First-principles data

RPBE predicts that pseudomorphic Nb on Au(100) (remark: the same calculation in r2SCAN+rVV10 missed its lab check on wetting; a layer relaxed to another structure in this method) has an energy cost per atom of growing monolayer 2 from strain-free bulk metal of -0.28 eV and an energy cost per atom of growing monolayer 3 from strain-free bulk metal of 0.28 eV.
GGA-PBEsol predicts that S substituting for Si at the Σ9 (221)[1-10] symmetric tilt grain boundary in fluorite CoSi2 (solute coverage of one atom per 1.27 nm²) (remark: not checked against measurements) has a free-surface minus interface segregation energy per solute atom (Rice-Wang, negative = embrittling), with the most stable site on either fracture surface of -1.09 eV.
HSE06 on r2SCAN geometries predicts that an In atom (with a share of the trapped electrons; neighbours O at 2.20, 2.25, 2.41 and 2.44 Å; nearest metal Zn at 2.67 Å; 2.06 Å from the defect) at an O vacancy holding one H (charge -1; as H on metal; the missing O was bonded to 2 In, 1 Ga and 1 Zn; nearest metals In at 2.1 Å, Ga at 2.1 Å, Zn at 2.2 Å, In at 2.3 Å and Zn at 3.3 Å) in amorphous InGaZnO$_{4}$ (remark: such values missed their lab check, which had only other elements; a learned potential made the glass; it may ionize in a larger cell; metals trap two of the electrons, and in HSE06 such forms are almost never as stable as charge +1) has a ¹¹⁵In nuclear quadrupole coupling constant (C_Q) of -278 MHz and an asymmetry parameter of the nuclear quadrupole interaction of 0.56.
rev-vdW-DF2//r2SCAN+rVV10 gives ClF$_{3}$ on Ge(100)-(2×1) with each dimer atom capped by a single Cl (adsorbed as the whole molecule, 0.78 per square nanometre) (remark: not checked against measurements; at best metastable, as a reacted form is lower in r2SCAN+rVV10) a binding energy to the surface (negative if bound) of -0.47 eV.
ωB97M-V//ωB97X-D3(BJ) gives the gas-phase dissociative ionization e⁻ + SiH2(OEt) → SiH2⁺ + OEt + 2 e⁻ (remark: not checked against measurements; a structure keeps a stray imaginary mode) a minimum energy thermochemically required for the reaction at 0 K of 12.59 eV.
ωB97M-V//ωB97X-D3(BJ) predicts that the gas-phase dissociative ionization e⁻ + Ga(CH2tBu)Cl2 → Ga(CH2tBu)Cl⁺ + Cl + 2 e⁻ (remark: not checked against measurements) has a minimum energy thermochemically required for the reaction at 0 K of 10.92 eV.
PBEsol (partly with r2SCAN force constants) + T-matrix and Boltzmann transport gives a F substitutional in Si (q = 0, S = 1/2, F displaced from the lattice site, akin to an interstitial–vacancy complex, defect density 1e20 cm⁻³) (remark: the same calculation in r2SCAN missed its lab check; leaves out scattering by the defect's spin or reorientation; rough, as its spin state depends on the k-points; rough, as an atom is too loosely held to be harmonic) a relative decrease in lattice thermal conductivity κ$_{L}$ at room temperature of 72 % and an extra thermal resistivity at room temperature of 20 m K/kW.
r2SCAN ΔSCF on r2SCAN+rVV10 geometries gives a C atom (bonded to H, 2 C and Mg, and to Hf of the surface) of intact adsorbed MgCp2 on hydroxylated ($\bar{1}$11) face of monoclinic-phase HfO$_{2}$ bearing 2.3 terminal and 2.3 bridging OH groups per square nanometer (adsorbate coverage of 0.76 per nm²) (remark: not checked against measurements; partly dissociated, with a bond stretched by over 18%) a C 1s XPS chemical shift vs. C bonded to H, 2 C and Mg in gaseous Cp2Mg of -1.50 eV, an initial-state part of the C 1s shift (relative to C bonded to H, 2 C and Mg in gaseous MgCp2) of -0.20 eV and a final-state (screening) part of the C 1s shift (relative to C bonded to H, 2 C and Mg in gaseous MgCp2) of -1.30 eV.
PBE0-D3(BJ)//ωB97X-D3(BJ) gives the gas-phase dissociative ionization e⁻ + Zr(OMe)4(OH2) → Zr(OMe)4 + H2O⁺ + 2 e⁻ (remark: not checked against measurements) a minimum energy thermochemically required for the reaction at 0 K of 12.75 eV.
LAK + Boltzmann transport with a constant mean free path predicts that BaPtSb in P$\bar{6}$m2 (r2SCAN-relaxed structure) (remark: not checked against measurements; without dispersion, so weakly bound layers or chains may lie too far apart) has a transverse orbital magnetoresistance Δρ/ρ at Bλ = 100 T nm (averaged over three axes) of 0.15 %, a transverse orbital magnetoresistance Δρ/ρ at Bλ = 1000 T nm (averaged over three axes) of 8.8 %, an orbital Δρ$_{∥}$/ρ$_{0}$ averaged over three axes at Bℓ = 100 T·nm of 0.053 % and an orbital Δρ$_{∥}$/ρ$_{0}$ averaged over three axes at Bℓ = 1000 T·nm of 1.7 %.
r2SCAN+rVV10 gives the reaction O-H* + MoOF4 → O-MoOF3* + HF at a full inhibitor layer of bis(dimethylamino)dimethylsilane (bound by SiMe2(NMe2)2 + H* → SiC4H12N* + C2H7N; 1.8 per nm²) on amorphous Al2O3 with 7.2 OH per nm² (1.11 nm² cell) (remark: one patch of a glass that a learned potential made; the slab has a lower form) a net Bader charge of the reacting O atom at the TS of -1.28 e, a net Bader charge of the reacting H atom at the TS of 0.67 e, a net Bader charge of the reacting Mo atom at the TS of 2.98 e and a net Bader charge of the reacting F atom at the TS of -0.74 e.
r2SCAN+rVV10 predicts that SiMe3(NH2) adsorbed on α-cristobalite SiO2(101) with 4.9 single silanols per nm² (coverage 0.61 per nm², intact) has a shortest H···N hydrogen-bond distance (surface O-H donor) of 1.61 angstrom, a largest change in Si-N bond length on adsorption of 0.044 angstrom, a largest change in N-H bond length on adsorption of 0.011 angstrom and a largest change in Si-C bond length on adsorption of -0.010 angstrom.
LAK on r2SCAN geometries gives an O atom (bonded to 3 Ga; 3.51 Å from the defect) at interstitial H (charge +1; as a hydroxyl; nearest metals Ga at 2.4 Å, Zn at 2.4 Å, Ga at 2.6 Å, Ga at 3.1 Å and Ga at 3.2 Å) in a-Ga-Zn-O (cation ratio Ga:Zn = 5:1) (remark: such values missed their lab check; a learned potential made the glass) a ¹⁷O NMR quadrupolar coupling parameter C_Q of 4.95 MHz.
r2SCAN+rVV10 gives zinc blende GaN with Y on 33.3% of the cation sites (stress-free, one quasi-random Ga32Y16N48 cell) an ECN(Ga) of 4.0, a d$_{mean}$(Ga), bond length of 1.974 angstrom, an ECN(Y) of 4.0, a d$_{mean}$(Y), bond length of 2.226 angstrom, an ECN(N) of 3.6 and a d$_{mean}$(N), bond length of 2.022 angstrom.
optB88-vdW on rev-vdW-DF2 geometries gives an ordered monolayer of the thiol C11H25NS (R-SH → RS* + ½ H2, R = 11-aminoundecyl) on bare (0001)-oriented ruthenium surface (remark: not checked against measurements; a small difference, which magnifies errors) a differential reaction energy per molecule from 3.97 to 4.54 molecules/nm² (negative = favorable) of -3.5 eV and a differential reaction energy per molecule from 4.54 to 5.29 molecules/nm² (negative = favorable) of -2.8 eV.
r2SCAN+rVV10 predicts that the reaction [C2H3O2]* + HfCp2Me2 → Me* + [C2H3O2]Hf(C5H5)2Me (HfCp2Me2 = bis(cyclopentadienyl)dimethylhafnium) at a full inhibitor layer of acetic acid (bound by AcOH + NH2* → C2H3O2* + NH3; 4.3 per nm²), less one molecule per cell, on NH$_{2}$/NH-terminated amorphous Si$_{3}$N$_{4}$ (4.3 NH$_{2}$/nm², 4.3 NH/nm²) (1.16 nm² supercell) (remark: one patch of a glass that a learned potential made; the slab has a lower form) has a d$_{TS}$(Hf–O), reacting atoms of 3.98 angstrom, a d$_{TS}$(C–Si), reacting atoms of 2.27 angstrom, a d$_{TS}$(Hf–C), reacting atoms of 2.42 angstrom and a d$_{TS}$(O–Si), reacting atoms of 1.79 angstrom.
transition-state theory on r2SCAN+rVV10 gives the reaction N-H* + BCl3 → N-BCl2* + HCl on amorphous Si$_{2}$N$_{2}$O surface terminated with 1.7 NH$_{2}$, 3.4 OH and 3.4 NH groups per nm² (1.18 nm² supercell, gas pressure 10 Pa) (remark: this method missed its lab check on sticking probabilities; its edge-sharing tetrahedra may be unusually reactive; one patch of a glass that a learned potential made; the adsorbed by-product has given its proton to another atom; the slab has a lower form; with estimated vibrations) a log10 of the backward rate constant (s⁻¹) at 250 °C of 10.3.
r2SCAN with half a core hole predicts that an O atom (neighbours Zn at 1.87 Å (which has 3 O), Ga at 1.88 Å (5 O), Zn at 2.09 Å (4 O), In at 2.36 Å (6 O); 2.41 Å from the defect) at an O vacancy (charge +2; the missing O was bonded to 1 Ga and 3 Zn; nearest metals Zn at 2.2 Å, Zn at 2.4 Å, Ga at 2.7 Å, Zn at 2.9 Å and In at 3.5 Å) in amorphous indium gallium zinc oxide with an atomic ratio of In:Ga:Zn = 1:2:1 (spectral broadening 1 eV, measured ZnO peak used as the energy calibration standard) (remark: such values missed their lab check; a learned potential made the glass) has an O K-edge absorption onset at a cross section of 0.25 Mb of 532.34 eV, a center of mass of the O K-edge XAS spectrum between 528 and 548 eV of 539.16 eV, a photon energy of the 1st of 3 absorption maxima at the oxygen K edge of 535.5 eV, an O K-edge XAS peak position (peak 2 of 3) of 539.6 eV and an O K-edge XANES peak position (peak 3 of 3) of 543.3 eV.
BEEF-vdW on rescaled rev-vdW-DF2 geometries predicts that Sb-substituted C54-TiSi$_{2}$(111) (Si-terminated, one Si → Sb, site depth 0.6 Å) (shortest axis a, longest axis c, antimony relaxes out of the lattice site) (remark: the same calculation in rev-vdW-DF2 missed its lab check on pure metals; the clean surface is partly reconstructed) has a formation energy of substitutional Sb at the Si site relative to SbH$_{3}$(g) − 3/2 H$_{2}$(g) and Si(s) of -1.55 eV and a segregation energy ΔE$_{seg}$ referenced to a like site 4.4 Å beneath the surface (negative values favour this site) of -1.54 eV.
scalar-relativistic LDA gives a neutral He atom interacting with a neutral Y atom in vacuum (lowest potential curve found, separated-atom asymptote set to zero) (remark: not checked against measurements) a pair interaction energy at an interatomic distance of 0.3 Å of 703.6 eV, a pair interaction energy at an interatomic distance of 0.35 Å of 508.4 eV, a pair interaction energy at an interatomic distance of 0.4 Å of 375.2 eV, a pair interaction energy at an interatomic distance of 0.45 Å of 279.7 eV, a pair interaction energy at an interatomic distance of 0.5 Å of 210.5 eV and a pair interaction energy at an interatomic distance of 0.6 Å of 123.6 eV.
r²SCAN predicts that missing oxygen atom in amorphous In-Ga-Zn oxide with In, Ga and Zn in the atomic ratio 3:1:1 (Fermi level at the conduction band edge, relative to ½O$_{2}$) (remark: a learned potential made the glass; not checked against measurements) has a root-mean-square deviation of the formation energy from its site average, charge +2 of 0.66 eV.
r²SCAN predicts that an O atom (bonded to 2 Ga and 1 Zn; 2.91 Å from the defect) at an O vacancy holding two H (charge +2; as one H on metal and a hydroxyl; the missing O was bonded to 3 Ga; nearest metals Ga at 1.8 Å, Ga at 2.4 Å, Ga at 2.8 Å, Ga at 2.9 Å and Ga at 3.1 Å) in amorphous indium gallium zinc oxide with an atomic ratio of In:Ga:Zn = 1:4:1 (remark: such values missed their lab check; a learned potential made the glass; the sign means little, as η is near 1) has a ¹⁷O NMR quadrupolar coupling parameter C_Q of 3.86 MHz and an asymmetry parameter of the nuclear quadrupole interaction of 0.90.
PBEsol on rescaled r2SCAN geometries predicts that the V_Al–O complex in IrAl in Pm$\bar{3}$m (remark: not checked against measurements; the real crystal is probably full of vacancies, unlike this ideal one) has a log10 of the vacancy concentration per host atom required to trap 50% of the O at 100 °C of -11.5, a log10 of the vacancy concentration per host atom required to trap 50% of the O at 400 °C of -6.9 and a log10 of the vacancy concentration per host atom required to trap 50% of the O at 800 °C of -4.7.
BEEF-vdW on rescaled rev-vdW-DF2 geometries predicts that Mg in place of one Si atom 2.5 Å below the Si-terminated tetragonal WSi2(112) surface (remark: the same calculation in rev-vdW-DF2 missed its lab check on pure metals) has a Mg-for-Si substitution energy vs. solid magnesium and silicon of 1.49 eV and a segregation energy ΔE$_{seg}$ referenced to a like site 4.4 Å beneath the surface (negative values favour this site) of -0.03 eV.
PBEsol + Boltzmann transport with a constant mean free path gives Cu$_{3}$P in P$\bar{3}$m1 (r2SCAN-relaxed structure) (remark: not checked against measurements; the lattice has imaginary phonons at 295 K in one or more functionals) a transverse orbital magnetoresistance Δρ/ρ at Bλ = 100 T nm (averaged over three axes) of 0.98 %, a transverse orbital magnetoresistance Δρ/ρ at Bλ = 1000 T nm (averaged over three axes) of 32 %, an orbital Δρ$_{∥}$/ρ$_{0}$ averaged over three axes at Bℓ = 100 T·nm of 0.41 % and an orbital Δρ$_{∥}$/ρ$_{0}$ averaged over three axes at Bℓ = 1000 T·nm of 13 %.
HSE06 on r2SCAN geometries predicts that Al substituting for Cd at an intrinsic stacking fault (ISF) on (111) in CdTe in F$\bar{4}$3m (charge state +1) (remark: not checked against measurements) has a dopant segregation energy at the site closest to the fault plane, taken from the side of the polar fault with the lower dopant energy, negative values meaning segregation is favored of 0.012 eV and a minimum segregation energy over sites near the planar fault, for the side of the polar fault on which the defect has the lower energy, negative if bound to the fault of -0.001 eV.
rev-vdW-DF2 predicts that a single aluminum solute atom on a substitutional site 4.4 Å below the (111) surface of iridium (remark: this method missed its lab check on pure metals) has an Al-for-Ir substitution energy vs. solid aluminum and iridium of -1.28 eV.
optB88-vdW//rev-vdW-DF2 gives the reaction Ni(iPr-amd)2(g) + 3/2 SiH3Cl(g) → NiSi(s) + 2 CH3CH(CH3)NC(CH3)NC(CH3)CH3(g) + 1/2 SiHCl3(g) + 3 H2(g) (iPr-amd: N,N'-diisopropylacetamidinate) (remark: this method missed its lab check, putting depositions too far uphill) a reaction energy without zero-point or thermal corrections of -0.22 eV, a thermodynamic driving force as ΔG of reaction at 200 °C, each gas at 1 bar of -2.70 eV, a thermodynamic driving force as ΔG of reaction at 300 °C, each gas at 1 bar of -3.13 eV and a thermodynamic driving force as ΔG of reaction at 400 °C, each gas at 1 bar of -3.57 eV.
HSE06 ΔSCF on r2SCAN geometries gives the O atom (of those within 4 Å) whose 1s level changes most at interstitial H (charge -1) in amorphous indium gallium zinc oxide with an atomic ratio of In:Ga:Zn = 2:2:1 (remark: not checked against measurements; a learned potential made the glass; without the cell's charged background, about 0.2 eV higher per unit of positive charge; some sites aren't minima in HSE06; some sites include a lasting rearrangement of the glass; most sites probably have a lower form) an O 1s BE shift vs. the defect-free film's O mean (average of 32 sites) of -0.39 eV, an O 1s core-level binding energy shift relative to the O average in the defect-free film (minimum over 32 sites) of -1.01 eV, a ΔBE(O 1s) relative to the O mean in the defect-free film (max of 32 sites) of 0.83 eV, a mean O 1s binding-energy shift of the 3 sites coordinated by 2 In and 1 Ga, referenced to the mean for O in the defect-free film of -0.59 eV, an avg. ΔBE(O 1s) (3 sites bonded to 3 In, vs. mean O BE of the defect-free film) of -0.60 eV and a mean O 1s binding-energy shift of the 3 sites coordinated by 3 In and 1 Ga, referenced to the mean for O in the defect-free film of -0.22 eV.
r2SCAN+rVV10 predicts that the reaction FC6H4NH2 → C6H5FN* + H* (by N-H scission) on Mo (110), bare (1.12 nm² supercell) (remark: this method missed its lab check on barriers) has an activation barrier from the adsorbed state of 0.90 eV and an apparent barrier (transition state vs. separated reactants) of -2.38 eV.
r2SCAN ΔSCF on r2SCAN+rVV10 geometries predicts that a surface Si atom (bonded to H and 2 Ge, and to O of the adsorbate; 0.6 Å above the adsorbate-free surface's top heavy atom) beside reacted O2 (inserted into a surface Si-Si bond) on Si$_{0.5}$Ge$_{0.5}$(100)-(2×1):H with one H per dimer atom (adsorbate coverage of 0.82 per nm²) (remark: one random arrangement of the alloy; other products may be lower) has a Si 2p3/2 binding energy (referenced to the vacuum level of the adsorbate-free surface, calibrated to one measured line) of 104.94 eV, a silicon 2p3/2 core-electron binding energy shift (ΔCEBE) from the same level in the substrate of 0.99 eV, an initial-state term of ΔE$_{B}$(Si 2p3/2) relative to the substrate line of 0.44 eV and a final-state (screening) contribution to the Si 2p3/2 binding energy shift from the substrate line of 0.55 eV.
r2SCAN+rVV10 predicts that Ti-doped monoclinic HfO$_{2}$ (P21/c) with 12.5% of cation sites substituted (stress-free, Hf$_{28}$Ti$_{4}$O$_{64}$ SQS supercell, one configuration) has a unit-cell angle β of 99.3 ° and a cell volume per cation of 33.62 Å^3.